Computed values

When BN [P63/mmc, No. 194] (layered hexagonal phase, uniaxial tensile stress along [0001], transverse stresses relaxed) is calculated with r2SCAN+rVV10, the gap between the layers (at 0% tensile strain) is 3.263 Å, the gap between the layers (at 1% tensile strain) is 3.296 Å, the gap between the layers (at 2.5% tensile strain) is 3.345 Å, the gap between the layers (at 5% tensile strain) is 3.426 Å, the gap between the layers (at 7.5% tensile strain) is 3.508 Å and the gap between the layers (at 10% tensile strain) is 3.589 Å.